trigonal Be2LiNa3H8 in No. 164
functional: r2SCAN shifted to the HSE06 gap
onset of direct absorption at 1 per μm: 6.35 eV
calculated onset above band gap: 0.53 eV
onset of direct absorption at 10 per μm: 6.65 eV
direct absorption at 589 nm: 0.00 per μm
efficiency of an ideal solar cell 0.5 μm thick by direct absorption: 0.0 %

triclinic C18H24N6O6S2 in No. 2
functional: r2SCAN+rVV10 shifted to the HSE06 gap
onset of direct absorption at 1 per μm: 3.82 eV
calculated onset above band gap: 0.00 eV
onset of direct absorption at 10 per μm: 3.97 eV
direct absorption at 589 nm: 0.00 per μm
efficiency of an ideal solar cell 0.5 μm thick by direct absorption: 0.2 %

rhombohedral Sc4Ra3O9 in No. 166
functional: r2SCAN shifted to the HSE06 gap
onset of direct absorption at 1 per μm: 5.30 eV
calculated onset above band gap: 0.18 eV
onset of direct absorption at 10 per μm: 5.70 eV
direct absorption at 589 nm: 0.00 per μm
efficiency of an ideal solar cell 0.5 μm thick by direct absorption: 0.0 %

Pr3BiO7 in Cmcm
functional: r2SCAN shifted to the HSE06 gap
remark: 4f levels left out
onset of direct absorption at 1 per μm: 3.07 eV
calculated onset above band gap: 0.47 eV
onset of direct absorption at 10 per μm: 3.64 eV
direct absorption at 589 nm: 0.00 per μm
efficiency of an ideal solar cell 0.5 μm thick by direct absorption: 4.1 %

triclinic C18H24MgN2O10 in No. 2
functional: r2SCAN+rVV10 shifted to the HSE06 gap
onset of direct absorption at 1 per μm: 4.18 eV
calculated onset above band gap: 0.01 eV
onset of direct absorption at 10 per μm: 4.19 eV
direct absorption at 589 nm: 0.00 per μm
efficiency of an ideal solar cell 0.5 μm thick by direct absorption: 0.0 %

tetragonal KICl4 in No. 140
functional: r2SCAN+rVV10 shifted to the HSE06 gap
onset of direct absorption at 1 per μm: 3.53 eV
calculated onset above band gap: 0.10 eV
onset of direct absorption at 10 per μm: 3.96 eV
direct absorption at 589 nm: 0.00 per μm
efficiency of an ideal solar cell 0.5 μm thick by direct absorption: 1.0 %

AgCu4(PO4)3 in C2/c
functional: r2SCAN shifted to the HSE06 gap
onset of direct absorption at 1 per μm: 3.14 eV
calculated onset above band gap: 0.00 eV
onset of direct absorption at 10 per μm: 3.44 eV
direct absorption at 589 nm: 0.00 per μm
efficiency of an ideal solar cell 0.5 μm thick by direct absorption: 3.1 %

triclinic C16H20Br6N6O2Re in No. 2
functional: r2SCAN+rVV10 shifted to the HSE06 gap
onset of direct absorption at 1 per μm: 3.16 eV
calculated onset above band gap: 0.22 eV
onset of direct absorption at 10 per μm: 4.13 eV
direct absorption at 589 nm: 0.00 per μm
efficiency of an ideal solar cell 0.5 μm thick by direct absorption: 1.5 %

orthorhombic ScNaP2S6 in No. 43
functional: r2SCAN shifted to the HSE06 gap
onset of direct absorption at 1 per μm: 3.82 eV
calculated onset above band gap: 0.06 eV
onset of direct absorption at 10 per μm: 3.88 eV
direct absorption at 589 nm: 0.00 per μm
efficiency of an ideal solar cell 0.5 μm thick by direct absorption: 0.2 %

monoclinic CrCeF5 in No. 15
functional: r2SCAN+U shifted to the HSE06 gap
onset of direct absorption at 1 per μm: 3.92 eV
calculated onset above band gap: 0.15 eV
onset of direct absorption at 10 per μm: 4.03 eV
direct absorption at 589 nm: 0.00 per μm
efficiency of an ideal solar cell 0.5 μm thick by direct absorption: 0.1 %

orthorhombic C5HF4N in No. 62
functional: r2SCAN+rVV10 shifted to the HSE06 gap
onset of direct absorption at 1 per μm: 4.99 eV
calculated onset above band gap: 0.10 eV
onset of direct absorption at 10 per μm: 5.05 eV
direct absorption at 589 nm: 0.00 per μm
efficiency of an ideal solar cell 0.5 μm thick by direct absorption: 0.0 %

BaSnTeO6 in P-31c
functional: r2SCAN shifted to the HSE06 gap
onset of direct absorption at 1 per μm: 5.26 eV
calculated onset above band gap: 0.64 eV
onset of direct absorption at 10 per μm: 5.60 eV
direct absorption at 589 nm: 0.00 per μm
efficiency of an ideal solar cell 0.5 μm thick by direct absorption: 0.0 %

P4O9 in R-3c
functional: r2SCAN+rVV10 shifted to the HSE06 gap
onset of direct absorption at 1 per μm: 7.00 eV
calculated onset above band gap: 0.08 eV
onset of direct absorption at 10 per μm: 7.36 eV
direct absorption at 589 nm: 0.00 per μm
efficiency of an ideal solar cell 0.5 μm thick by direct absorption: 0.0 %

rhombohedral LaCsO2 in No. 166
functional: r2SCAN shifted to the HSE06 gap
onset of direct absorption at 1 per μm: 4.16 eV
calculated onset above band gap: 0.18 eV
onset of direct absorption at 10 per μm: 5.65 eV
direct absorption at 589 nm: 0.00 per μm
efficiency of an ideal solar cell 0.5 μm thick by direct absorption: 0.0 %

orthorhombic CaYO4B in No. 62
functional: r2SCAN shifted to the HSE06 gap
onset of direct absorption at 1 per μm: 6.37 eV
calculated onset above band gap: 0.31 eV
onset of direct absorption at 10 per μm: 7.63 eV
direct absorption at 589 nm: 0.00 per μm
efficiency of an ideal solar cell 0.5 μm thick by direct absorption: 0.0 %

K3Ir(CN)6 in Pbcn
functional: r2SCAN shifted to the HSE06 gap
onset of direct absorption at 1 per μm: 7.03 eV
calculated onset above band gap: 0.06 eV
onset of direct absorption at 10 per μm: 7.11 eV
direct absorption at 589 nm: 0.00 per μm
efficiency of an ideal solar cell 0.5 μm thick by direct absorption: 0.0 %